Relaxed structures from a DFT study of interstitial C near the interface of SiO2 on the polar faces of 4H-SiC (model 3)

They can include metastable forms and reference structures, such as a clean host or a free molecule. Learned potentials proposed many of the starting structures, and made any amorphous part.

A periodic cell (C92H8O62Si119), relaxed in HSE06:
281
Lattice="11.0972 0 0 -0.4268 11.089 0 -0.2774 0.1456 26.3739" pbc="T T T"
C 4.13 4.51 0.614
C 3.284 7.485 0.611
C 8.032 0.798 0.687
C 5.036 1.539 0.717
C 10.136 3.03 0.748
C 7.143 3.776 0.696
C 5.506 9.645 0.666
C 0.057 0.108 0.782
C 1.977 2.203 0.767
C 1.163 5.221 0.77
C 9.311 5.996 0.807
C 6.327 6.725 0.77
C 8.524 8.975 0.815
C 2.406 10.421 0.839
C 0.401 8.143 0.876
Si 9.778 1.284 1.299
Si 6.741 2.039 1.33
Si 3.724 2.768 1.254
Si 8.859 4.261 1.335
Si 5.855 4.994 1.314
Si 2.873 5.746 1.285
Si 5.016 7.945 1.306
Si 4.185 10.895 1.286
Si 0.738 3.503 1.361
Si -0.083 6.452 1.415
Si 8.031 7.211 1.38
Si 2.065 8.665 1.422
Si 10.28 9.457 1.374
Si 7.172 10.181 1.352
Si 1.641 0.568 1.638
C 9.734 1.286 3.215
C 6.736 2.031 3.212
C 3.732 2.772 3.178
C 0.755 3.504 3.249
C 8.863 4.246 3.227
C 5.867 4.99 3.203
C 2.893 5.737 3.193
C 8.026 7.219 3.25
C 5.019 7.949 3.204
C 7.176 10.164 3.227
C 4.178 10.894 3.202
C -0.089 6.457 3.286
C 2.063 8.677 3.296
C 10.191 9.434 3.272
C 1.627 0.554 3.427
Si 6.313 0.302 3.846
Si 8.447 2.517 3.847
Si 5.444 3.265 3.829
Si 2.467 4.008 3.842
Si 7.585 5.479 3.85
Si 4.592 6.223 3.84
Si 3.356 1.056 3.895
Si 0.32 1.798 3.918
Si 10.573 4.738 3.882
Si 1.623 6.951 3.889
Si 9.739 7.708 3.886
Si 6.732 8.438 3.854
Si 3.76 9.178 3.879
Si 8.893 10.655 3.867
Si 0.776 9.895 3.951
C 6.313 0.297 5.739
C 8.446 2.518 5.742
C 5.452 3.262 5.725
C 2.472 4.005 5.742
C 7.587 5.48 5.741
C 4.597 6.223 5.735
C 6.731 8.433 5.744
C 3.342 1.05 5.779
C 0.33 1.792 5.794
C 10.581 4.742 5.769
C 1.623 6.956 5.776
C 9.73 7.702 5.774
C 3.754 9.18 5.768
C 0.77 9.906 5.824
C 8.878 10.65 5.761
Si 1.621 0.557 6.409
Si 9.722 1.287 6.385
Si 6.733 2.026 6.351
Si 3.752 2.779 6.375
Si 0.767 3.517 6.393
Si 8.872 4.247 6.365
Si 5.875 4.989 6.354
Si 2.898 5.725 6.382
Si -0.086 6.47 6.394
Si 8.018 7.206 6.369
Si 5.025 7.941 6.377
Si 2.052 8.676 6.415
Si 10.153 9.421 6.415
Si 7.168 10.153 6.371
Si 4.185 10.9 6.388
C 6.729 2.02 8.232
C 8.88 4.25 8.242
C 5.871 4.988 8.237
C 1.615 0.558 8.301
C 9.725 1.282 8.259
C 3.743 2.775 8.254
C 0.771 3.516 8.278
C 2.892 5.727 8.269
C -0.081 6.479 8.281
C 8.023 7.206 8.251
C 5.02 7.936 8.262
C 2.045 8.679 8.301
C 10.154 9.424 8.304
C 7.167 10.143 8.256
C 4.173 10.895 8.267
Si 7.164 3.754 8.834
Si 10.998 0.061 8.932
Si 8.017 0.784 8.861
Si 5.012 1.539 8.873
Si 2.05 2.286 8.922
Si 10.155 3.005 8.875
Si 4.161 4.492 8.889
Si 1.188 5.242 8.913
Si 9.308 5.982 8.88
Si 6.318 6.715 8.866
Si 3.315 7.442 8.923
Si 0.339 8.2 8.947
Si 8.453 8.918 8.919
Si 5.455 9.661 8.883
Si 2.467 10.406 8.919
C 8.01 0.77 10.731
C 7.168 3.755 10.694
C 6.325 6.717 10.74
C -0.107 0.068 10.84
C 5 1.537 10.755
C 2.052 2.292 10.827
C 10.155 2.993 10.751
C 4.15 4.492 10.779
C 1.181 5.245 10.808
C 9.325 5.986 10.761
C 3.304 7.436 10.829
C 8.463 8.906 10.83
C 5.45 9.653 10.765
C 2.462 10.409 10.811
C 0.344 8.213 10.864
Si 6.728 2.022 11.277
Si 8.887 4.248 11.301
Si 5.88 4.987 11.296
Si 1.613 0.563 11.437
Si 9.672 1.295 11.424
Si 0.744 3.519 11.407
Si 8.03 7.16 11.429
Si 5.03 7.922 11.38
Si 7.162 10.14 11.381
Si 4.178 10.893 11.39
Si 3.768 2.782 11.468
Si 2.875 5.705 11.469
Si -0.081 6.481 11.46
Si 2.057 8.701 11.491
Si 10.156 9.441 11.511
C 6.721 1.999 13.085
C 8.913 4.259 13.12
C 5.861 4.993 13.108
C 5.035 7.888 13.249
C 1.613 0.597 13.318
C 9.615 1.307 13.348
C 0.713 3.526 13.285
C 8.035 7.109 13.35
C 7.147 10.112 13.252
C 4.197 10.886 13.273
C 3.802 2.788 13.446
C 2.864 5.684 13.421
C -0.058 6.494 13.377
C 2.089 8.73 13.425
C 10.162 9.466 13.468
Si 6.332 0.335 13.765
Si 0.244 1.804 13.834
Si 8.287 2.661 13.846
Si 4.632 6.147 13.834
Si 6.748 8.352 13.827
Si 3.367 1.029 13.915
Si 5.656 3.308 13.876
Si 10.516 4.767 13.88
Si 7.541 5.269 13.864
Si 2.393 3.921 14.03
Si 1.653 7.005 14.029
Si 9.719 7.689 14.003
Si 3.865 9.163 13.959
Si 8.784 10.664 13.987
Si 0.812 10.002 14.061
C 7.169 3.737 15.086
O 6.459 0.546 15.38
O 0.095 1.879 15.444
O 4.829 5.956 15.441
O 6.72 8.237 15.449
O 3.427 0.84 15.537
O 10.205 4.836 15.509
H 9.698 7.66 15.485
O 4.244 9.123 15.589
O 8.466 10.666 15.62
O 2.053 3.646 15.662
O 1.762 7.209 15.666
O 1.012 10.256 15.705
H 7.172 3.732 16.17
Si 7.118 11.081 16.439
Si 1.018 2.661 16.507
Si 5.568 8.715 16.478
Si 2.394 0.177 16.589
Si 4.694 6.028 17.033
Si 10.508 4.889 17.094
Si 1.849 6.774 17.223
O 1.708 1.462 17.323
O 6.313 9.923 17.261
O 7.918 1.173 17.453
O 0.009 3.441 17.5
O 0.576 5.887 17.488
O 3.167 5.901 17.481
O 5.246 7.491 17.486
O 5.451 4.769 17.677
O 2.7 10.535 17.814
O 9.319 5.487 18.022
O 1.801 7.855 18.423
Si 7.593 1.651 18.936
O 7 3.152 18.956
Si 5.671 4.055 19.105
Si 9.602 6.272 19.44
O 10.483 7.65 19.43
Si 2.56 10.521 19.427
O 4.427 3.131 19.565
O 6.528 0.665 19.667
Si 0.886 8.217 19.724
O 8.98 1.616 19.766
O 1.135 9.826 19.837
O 3.812 9.603 19.916
O 8.14 6.675 19.982
O 3.036 0.922 20.075
O 5.888 5.238 20.17
O 10.397 5.195 20.367
O 5.859 7.856 20.562
Si 3.825 2.175 20.736
Si 6.719 6.498 20.719
Si 4.753 8.935 21.05
O 1.336 7.629 21.177
Si 6.268 0.609 21.275
Si 9.036 1.7 21.371
O 5.019 1.557 21.638
O 2.929 3.072 21.731
O 5.559 10.173 21.735
O 9.402 3.197 21.8
Si 10.354 4.491 21.818
O 10.112 0.7 22.008
O 7.584 1.254 21.96
O 2.783 5.716 22.09
O 3.778 8.16 22.068
O 7.03 6.12 22.263
Si 2.444 7.286 22.309
O 0.699 4.143 22.429
Si 2.3 4.264 22.614
O 9.634 5.523 22.807
O 8.626 9.716 23.081
Si 8.191 5.925 23.353
Si 9.491 11.063 23.435
O 1.992 7.58 23.875
O 8.468 7.329 24.045
O -0.12 11.209 24.076
O 2.726 4.203 24.193
Si 7.851 8.781 24.154
O 6.254 8.701 24.31
O 8.974 0.731 24.509
O 7.768 4.945 24.54
O 5.287 4.148 24.632
O 7.18 2.463 24.671
O 3.842 9.168 24.734
O 5.884 11.165 24.712
O 4.069 6.428 24.776
Si 3.919 4.84 25.114
Si 3.134 7.738 25.071
Si 7.555 1.015 25.212
Si 6.764 3.897 25.221
Si 5.29 9.721 25.17
O 9.754 9.443 25.478
Si 0.813 0.446 25.569
O 1.391 2.003 25.742
C 8.577 9.204 25.78
O 1.709 10.569 25.816
H 4.762 1.677 25.993
H 9.898 3.197 26.024
H 0.82 5.364 26.047
H 6.075 6.876 26.049
H 9.065 6.163 26.089
H 0.187 8.249 26.162

A periodic cell (C92H8O62Si119), relaxed in HSE06:
281
Lattice="11.0972 0 0 -0.4268 11.089 0 -0.2774 0.1456 26.3739" pbc="T T T"
C 7.16 3.716 0.647
C 4.136 4.442 0.622
C 3.321 7.427 0.565
C 8.522 8.844 0.648
C 0.06 0.025 0.699
C 8.056 0.718 0.658
C 5.037 1.492 0.739
C 10.161 2.968 0.742
C 5.504 9.622 0.707
C 1.995 2.164 0.824
C 1.181 5.173 0.762
C 9.334 5.896 0.835
C 6.335 6.668 0.775
C 0.374 8.106 0.784
C 2.426 10.38 0.811
Si 9.791 1.221 1.265
Si 6.758 1.975 1.308
Si 3.742 2.719 1.296
Si 8.87 4.182 1.335
Si 5.869 4.932 1.297
Si 2.893 5.695 1.268
Si 5.034 7.9 1.303
Si 2.061 8.611 1.339
Si 10.23 9.378 1.288
Si 7.221 10.089 1.31
Si 4.195 10.856 1.312
Si 0.749 3.464 1.378
Si -0.072 6.403 1.391
Si 8.055 7.135 1.365
Si 1.64 0.495 1.627
C 9.748 1.235 3.189
C 6.751 1.98 3.195
C 3.742 2.727 3.201
C 8.869 4.188 3.225
C 5.879 4.934 3.19
C 2.905 5.694 3.18
C 8.033 7.163 3.238
C 5.026 7.903 3.197
C 2.063 8.63 3.236
C 10.175 9.382 3.203
C 7.196 10.106 3.197
C 4.179 10.852 3.211
C 0.761 3.467 3.257
C -0.076 6.419 3.265
C 1.625 0.501 3.412
Si 6.327 0.25 3.825
Si 8.459 2.465 3.837
Si 5.459 3.215 3.827
Si 2.475 3.971 3.843
Si 7.592 5.428 3.84
Si 4.604 6.176 3.828
Si 6.743 8.389 3.839
Si 8.898 10.607 3.843
Si 3.357 1.01 3.896
Si 0.324 1.756 3.907
Si 10.577 4.701 3.873
Si 1.632 6.911 3.866
Si 9.742 7.661 3.862
Si 3.758 9.131 3.858
Si 0.77 9.839 3.909
C 6.321 0.259 5.723
C 8.454 2.478 5.733
C 5.461 3.224 5.722
C 2.477 3.975 5.739
C 7.592 5.443 5.733
C 4.604 6.185 5.724
C 6.736 8.398 5.732
C 8.886 10.614 5.742
C 3.341 1.014 5.774
C 0.334 1.758 5.783
C 10.584 4.712 5.76
C 1.629 6.924 5.757
C 9.735 7.67 5.755
C 3.752 9.142 5.75
C 0.767 9.866 5.791
Si 6.741 1.989 6.343
Si 5.881 4.954 6.348
Si 1.621 0.52 6.394
Si 9.728 1.251 6.375
Si 3.756 2.746 6.368
Si 0.771 3.487 6.384
Si 8.877 4.213 6.356
Si 2.904 5.696 6.373
Si -0.081 6.441 6.381
Si 8.023 7.173 6.357
Si 5.029 7.908 6.364
Si 2.052 8.643 6.399
Si 10.156 9.386 6.4
Si 7.175 10.118 6.358
Si 4.189 10.864 6.374
C 6.734 1.996 8.225
C 3.746 2.753 8.246
C 8.883 4.227 8.235
C 5.874 4.966 8.231
C 8.027 7.184 8.241
C 7.172 10.12 8.246
C 1.616 0.532 8.288
C 9.729 1.258 8.25
C 0.773 3.494 8.27
C 2.895 5.707 8.261
C -0.078 6.458 8.271
C 5.023 7.914 8.251
C 2.046 8.658 8.289
C 10.156 9.4 8.292
C 4.178 10.872 8.255
Si 7.167 3.734 8.828
Si 8.021 0.762 8.854
Si 5.016 1.518 8.863
Si 2.051 2.264 8.911
Si 10.157 2.984 8.868
Si 4.163 4.472 8.882
Si 1.192 5.223 8.906
Si 9.311 5.962 8.873
Si 6.321 6.695 8.859
Si 3.318 7.423 8.914
Si 0.34 8.18 8.938
Si 8.455 8.897 8.913
Si 5.459 9.64 8.875
Si 2.47 10.385 8.907
Si 10.573 11.127 8.923
C 8.011 0.76 10.725
C 5.002 1.528 10.743
C 10.156 2.984 10.746
C 7.169 3.748 10.69
C 6.326 6.708 10.735
C 2.052 2.283 10.818
C 4.151 4.483 10.773
C 1.183 5.237 10.803
C 9.326 5.977 10.757
C 3.306 7.428 10.822
C 8.463 8.897 10.827
C 5.452 9.643 10.76
C 2.463 10.402 10.8
C -0.534 11.146 10.832
C 0.343 8.205 10.858
Si 6.73 2.015 11.268
Si 8.889 4.24 11.301
Si 5.88 4.98 11.295
Si 1.612 0.556 11.429
Si 9.674 1.286 11.419
Si 0.745 3.513 11.403
Si 8.03 7.152 11.429
Si 5.032 7.914 11.379
Si 7.163 10.133 11.38
Si 4.18 10.888 11.379
Si 3.768 2.774 11.458
Si 2.878 5.7 11.467
Si -0.08 6.474 11.456
Si 2.057 8.695 11.481
Si 10.155 9.434 11.51
C 6.721 2.004 13.075
C 8.913 4.261 13.123
C 5.858 4.995 13.109
C 1.608 0.601 13.311
C 9.615 1.31 13.342
C 0.712 3.532 13.282
C 5.034 7.89 13.252
C 7.146 10.118 13.257
C 4.197 10.895 13.26
C 3.8 2.791 13.433
C 2.868 5.689 13.425
C -0.059 6.497 13.374
C 8.03 7.111 13.355
C 2.087 8.736 13.412
C 10.156 9.47 13.472
Si 6.33 0.345 13.763
Si 0.241 1.811 13.831
Si 8.285 2.663 13.843
Si 6.745 8.36 13.834
Si 3.364 1.035 13.901
Si 5.653 3.308 13.869
Si 10.515 4.773 13.89
Si 7.538 5.269 13.865
Si 4.636 6.15 13.852
Si 3.862 9.175 13.944
Si 2.394 3.927 14.024
Si 1.652 7.014 14.022
Si 9.717 7.692 14.004
Si 8.78 10.677 13.997
Si 0.811 10.006 14.054
C 7.163 3.736 15.086
O 6.456 0.589 15.376
O 0.081 1.91 15.441
O 3.422 0.862 15.523
O 10.201 4.859 15.524
O 4.853 5.962 15.464
H 9.698 7.662 15.486
O 6.713 8.273 15.459
O 4.239 9.173 15.571
O 8.457 10.726 15.633
O 2.056 3.66 15.655
O 1.757 7.246 15.655
O 1.012 10.268 15.697
H 7.16 3.732 16.171
Si 1.013 2.686 16.501
Si 5.556 8.78 16.471
Si 7.109 11.146 16.454
Si 2.39 0.198 16.573
Si 10.513 4.927 17.112
Si 4.682 6.1 17.055
Si 1.842 6.827 17.215
O 1.696 1.478 17.307
O 6.302 9.982 17.261
O 7.882 1.234 17.493
O 0.028 3.481 17.506
O 0.568 5.946 17.487
O 3.148 5.936 17.463
O 5.194 7.579 17.484
O 5.455 4.928 17.816
O 2.707 10.575 17.801
O 9.344 5.513 18.077
O 1.819 7.919 18.405
Si 7.53 1.749 18.964
O 6.918 3.235 18.991
Si 5.657 4.208 19.241
O 10.511 7.733 19.409
Si 2.547 10.616 19.41
Si 9.614 6.369 19.46
O 6.482 0.75 19.704
O 4.38 3.33 19.712
Si 0.914 8.285 19.714
O 8.902 1.812 19.821
O 1.137 9.898 19.826
O 3.8 9.735 19.942
O 3.003 1.039 20.002
O 8.154 6.808 19.963
O 5.989 5.339 20.348
O 5.882 8.019 20.418
O 10.368 5.359 20.484
Si 3.735 2.269 20.766
Si 6.759 6.706 20.754
Si 4.769 9.027 21.019
O 1.394 7.687 21.153
Si 6.195 0.702 21.309
Si 8.902 1.963 21.421
O 4.914 1.612 21.664
O 2.73 3.058 21.753
O 5.541 10.255 21.771
O 9.214 3.463 21.884
O 10.044 1.018 22.037
O 7.488 1.402 21.996
Si 10.231 4.721 21.957
O 2.755 5.689 22.035
O 3.856 8.121 21.984
O 7.07 6.645 22.344
Si 2.509 7.279 22.258
O 0.565 4.294 22.563
Si 2.188 4.298 22.637
O 9.518 5.798 22.924
O 9.58 9.647 22.905
Si 10.051 0.129 23.345
Si 8.042 6.095 23.5
O 2.171 7.518 23.85
C 9.693 8.88 24.017
O 0.356 0.389 24.076
O 2.669 4.206 24.196
O 7.48 4.802 24.218
O -0.449 8.177 24.16
O 8.854 0.294 24.421
O 7.465 2.408 24.677
O 5.19 3.776 24.693
O 4.12 8.975 24.658
O 6.715 9.09 24.658
O 6.111 0.23 24.767
O 4.213 6.264 24.773
O 8.138 7.088 24.752
Si 3.307 7.611 25.033
Si 3.926 4.69 25.119
Si 7.552 0.905 25.183
Si 6.743 3.754 25.157
Si 8.169 8.649 25.179
Si 5.375 9.786 25.24
Si 0.895 0.508 25.569
O 1.441 2.05 25.785
O 1.779 10.608 25.766
H 4.735 1.628 26.018
H 9.923 3.164 26.02
H 0.837 5.309 26.039
H 9.098 6.043 26.122
H 6.087 6.81 26.055
H 0.119 8.189 26.064

A periodic cell (C92H8O62Si119, charge -1, net moment 1 μB), relaxed in HSE06:
281
Lattice="11.0972 0 0 -0.4268 11.089 0 -0.2774 0.1456 26.3739" pbc="T T T"
C 4.114 4.486 0.631
C 3.278 7.484 0.575
C 0.018 0.094 0.677
C 8.027 0.787 0.665
C 5.008 1.537 0.737
C 7.126 3.756 0.706
C 8.405 8.926 0.706
C 1.961 2.219 0.824
C 10.124 3.033 0.752
C 1.142 5.228 0.758
C 9.268 5.979 0.812
C 6.283 6.701 0.822
C 0.315 8.168 0.755
C 5.447 9.688 0.768
C 2.374 10.441 0.791
Si 9.759 1.275 1.26
Si 6.73 2.015 1.312
Si 3.706 2.762 1.292
Si 8.835 4.249 1.339
Si 5.833 4.971 1.332
Si 2.858 5.744 1.262
Si 4.991 7.95 1.329
Si 2.007 8.675 1.321
Si 10.162 9.454 1.25
Si 4.137 10.91 1.316
Si 0.716 3.514 1.377
Si -0.124 6.465 1.36
Si 7.993 7.201 1.391
Si 7.159 10.183 1.366
Si 1.584 0.546 1.595
C 9.712 1.28 3.197
C 6.712 2.016 3.21
C 3.708 2.765 3.206
C 8.837 4.238 3.234
C 5.839 4.97 3.222
C 2.869 5.734 3.181
C -0.118 6.465 3.249
C 4.983 7.942 3.223
C 2.018 8.674 3.228
C 10.126 9.424 3.192
C 7.148 10.161 3.243
C 4.133 10.898 3.224
C 0.726 3.511 3.262
C 7.988 7.2 3.268
C 1.583 0.542 3.397
Si 6.279 0.295 3.846
Si 8.424 2.506 3.836
Si 5.422 3.248 3.837
Si 2.441 4.009 3.841
Si 4.565 6.213 3.84
Si 8.861 10.651 3.846
Si 3.309 1.048 3.893
Si 0.289 1.794 3.901
Si 10.544 4.745 3.869
Si 7.555 5.467 3.855
Si 1.592 6.953 3.852
Si 9.701 7.705 3.856
Si 6.702 8.431 3.855
Si 3.712 9.173 3.859
Si 0.724 9.882 3.893
C 6.282 0.29 5.743
C 8.421 2.509 5.739
C 5.427 3.25 5.735
C 2.446 4.003 5.743
C 7.559 5.469 5.749
C 4.569 6.213 5.737
C 6.701 8.427 5.748
C 3.303 1.043 5.778
C 0.302 1.788 5.785
C 10.553 4.744 5.762
C 1.595 6.952 5.753
C 9.704 7.7 5.757
C 3.715 9.171 5.757
C 0.732 9.895 5.787
C 8.854 10.644 5.751
Si 6.709 2.017 6.35
Si 1.586 0.547 6.391
Si 9.697 1.28 6.374
Si 3.722 2.771 6.37
Si 0.74 3.514 6.382
Si 8.847 4.24 6.358
Si 5.848 4.979 6.354
Si 2.869 5.723 6.373
Si -0.112 6.47 6.379
Si 7.992 7.199 6.36
Si 4.993 7.935 6.367
Si 2.016 8.67 6.394
Si 10.125 9.414 6.399
Si 7.142 10.146 6.362
Si 4.151 10.892 6.377
C 6.708 2.014 8.233
C 8.859 4.243 8.24
C 5.847 4.981 8.239
C 8.002 7.2 8.247
C 1.587 0.548 8.29
C 9.703 1.275 8.254
C 3.718 2.769 8.252
C 0.747 3.511 8.274
C 2.866 5.724 8.265
C -0.104 6.475 8.274
C 4.994 7.93 8.257
C 2.017 8.673 8.289
C 10.131 9.417 8.295
C 7.145 10.137 8.253
C 4.147 10.888 8.261
Si 7.143 3.749 8.831
Si 10.974 0.053 8.924
Si 7.996 0.777 8.855
Si 4.989 1.532 8.865
Si 2.024 2.277 8.913
Si 10.133 2.998 8.87
Si 4.136 4.487 8.884
Si 1.165 5.237 8.909
Si 9.287 5.976 8.875
Si 6.295 6.71 8.861
Si 3.29 7.438 8.916
Si 0.314 8.194 8.94
Si 8.431 8.912 8.912
Si 5.431 9.654 8.876
Si 2.441 10.398 8.908
C 7.992 0.764 10.726
C 4.98 1.53 10.748
C 10.137 2.988 10.749
C 7.152 3.75 10.693
C 6.307 6.712 10.738
C 10.969 0.061 10.836
C 2.031 2.285 10.822
C 4.131 4.486 10.775
C 1.164 5.24 10.81
C 9.309 5.98 10.761
C 3.284 7.431 10.827
C 8.445 8.9 10.826
C 5.43 9.645 10.761
C 2.439 10.402 10.802
C 0.323 8.208 10.863
Si 6.71 2.016 11.268
Si 8.871 4.244 11.303
Si 5.863 4.981 11.292
Si 1.592 0.556 11.431
Si 9.654 1.289 11.42
Si 0.726 3.514 11.407
Si 8.013 7.154 11.427
Si 5.011 7.914 11.381
Si 7.144 10.133 11.373
Si 4.156 10.885 11.377
Si 3.748 2.775 11.46
Si 2.861 5.699 11.471
Si -0.097 6.476 11.462
Si 2.037 8.694 11.488
Si 10.137 9.436 11.512
C 6.706 1.992 13.075
C 8.903 4.255 13.126
C 5.849 4.983 13.104
C 7.131 10.107 13.243
C 1.595 0.591 13.315
C 9.6 1.304 13.343
C 0.698 3.522 13.287
C 5.02 7.875 13.255
C 4.174 10.877 13.256
C 3.787 2.781 13.435
C 2.86 5.674 13.43
C -0.067 6.491 13.383
C 8.02 7.104 13.351
C 2.073 8.722 13.424
C 10.144 9.465 13.477
Si 6.307 0.325 13.743
Si 0.228 1.798 13.834
Si 8.271 2.654 13.842
Si 6.733 8.35 13.826
Si 3.352 1.024 13.904
Si 5.641 3.298 13.869
Si 10.506 4.766 13.896
Si 7.527 5.261 13.864
Si 4.632 6.131 13.858
Si 2.381 3.911 14.031
Si 1.65 6.996 14.036
Si 9.705 7.685 14.007
Si 3.85 9.156 13.955
Si 8.761 10.667 13.99
Si 0.803 9.997 14.068
C 7.152 3.725 15.082
O 6.398 0.527 15.354
O 0.079 1.871 15.444
O 6.71 8.253 15.448
O 3.418 0.853 15.524
O 10.21 4.851 15.53
O 4.88 5.911 15.463
H 9.681 7.656 15.489
O 4.23 9.124 15.583
O 8.424 10.702 15.618
O 2.043 3.629 15.659
O 1.802 7.189 15.67
O 1.027 10.249 15.711
H 7.155 3.712 16.166
Si 7.064 11.111 16.427
Si 1.005 2.648 16.509
Si 5.555 8.728 16.478
Si 2.41 0.177 16.593
Si 10.538 4.901 17.118
Si 4.76 6.008 17.067
Si 1.916 6.747 17.227
O 1.699 1.45 17.322
O 6.29 9.942 17.258
O 7.786 1.252 17.398
O 0.004 3.433 17.503
O 3.223 5.848 17.473
O 0.646 5.857 17.492
O 5.246 7.504 17.482
O 5.576 4.829 17.789
O 2.764 10.574 17.807
O 9.388 5.522 18.073
O 1.898 7.851 18.402
Si 7.613 1.615 18.947
O 7.156 3.173 19.07
Si 5.839 4.11 19.223
O -0.492 7.672 19.423
Si 2.669 10.563 19.428
Si 9.693 6.319 19.489
O 9.031 1.268 19.629
O 6.479 0.715 19.679
O 4.568 3.212 19.671
Si 1.005 8.237 19.719
O 1.252 9.846 19.827
O 3.909 9.627 19.891
O 8.252 6.776 20.019
O 3.187 0.96 20.077
O 6.094 5.279 20.297
O 10.443 5.261 20.457
O 5.954 7.932 20.489
Si 3.936 2.216 20.798
Si 6.847 6.625 20.788
Si 4.858 8.988 21.036
Si 9.277 1.374 21.233
O 1.469 7.633 21.155
Si 6.367 0.66 21.313
O 10.004 2.794 21.373
O 5.131 1.627 21.726
O 2.936 3.069 21.738
Si 10.404 4.28 21.746
O 5.612 10.228 21.756
O 10.198 0.271 21.897
O 7.756 1.279 21.872
O 3.905 8.151 22.026
O 2.905 5.701 22.077
Si 2.579 7.277 22.281
O 7.136 6.431 22.367
O 0.728 4.303 22.5
Si 2.335 4.283 22.623
O 9.217 4.765 22.703
O 8.537 9.531 22.974
Si 8.262 5.851 23.364
Si 9.688 10.79 23.458
O 2.153 7.567 23.85
O 9.232 7.028 23.875
O 0.346 0.66 23.966
O 2.742 4.191 24.199
Si 9.049 8.605 24.181
O 9.022 0.513 24.448
O 10.412 9.471 24.364
O 7.561 5.145 24.629
O 7.405 2.484 24.682
O 5.267 3.927 24.679
O 4.153 9.005 24.678
O 5.918 11.147 24.72
O 4.181 6.326 24.795
Si 3.288 7.672 25.047
Si 7.668 0.95 25.148
Si 3.954 4.748 25.131
O 6.668 8.658 25.118
Si 6.787 3.86 25.227
Si 5.437 9.721 25.33
Si 0.839 0.583 25.468
C 7.945 8.823 25.625
O 1.415 2.117 25.798
O 1.744 10.692 25.752
H 4.717 1.663 26.013
H 9.896 3.212 26.029
H 0.808 5.342 26.035
H 0.091 8.31 26.034
H 8.99 6.148 26.095
H 6.048 6.839 26.105
